Crystal & Case & Functional & Remark & Result \\
\hline
amorphous Mo80N20 & melt-quenched & PBEsol & a learned potential made the glass & D(E$_F$) 0.71 states/(eV atom) \\
gaseous Pd(acac)2⁻ & doublet, anion of: bis(acetylacetonato)palladium & ωB97X-D3(BJ) & - & palladium–oxygen distance (centre to ligand) 2.216 Å; smallest angle subtended at palladium by two bonded oxygen atoms 86 deg; θ$_{max}$(O–Pd–O) 180 deg \\
gas-phase reaction Ge(OMe)4 + HF → GeF(OMe)3 + MeOH & - & PBE0-D3(BJ) & - & absolute value of the TS imaginary frequency 394 cm⁻¹; length of the F-H bond being cleaved at the first-order saddle point 1.247 Å; length of the Ge-O bond being cleaved at the first-order saddle point 1.894 Å; O···H separation in the TS structure for the nascent bond 1.106 Å; Ge···F separation in the TS structure for the nascent bond 2.165 Å \\
reaction Ru(acac)2(CO)2* → Ru(acac)2(CO)* + CO* on Ru(0001) precovered with 1.3 acac per nm² & 1.59 nm² cell, acac: acetylacetonate & harmonic transition-state theory on rev-vdW-DF2 & this method missed its lab check on clean surfaces' barriers; any barrier to entering the layer is left out; may be too fast, as any rise to the separated fragments isn't counted & decadic logarithm of the reactive sticking coefficient at 300 °C in the absence of blocking by the layer 0.0 \\